hashemite (BaCrO4) / r²SCAN+rVV10 / stiffness matrix element C33: 112 GPa / stiffness matrix element C44: 3.7 GPa / stiffness matrix element C66: 22.6 GPa